According to DFT (LDA), a two-dimensional crystal of Bi2SeTe2 (two layers, parallel, Te over Te) has a theoretical smallest direct gap of 0.536 eV.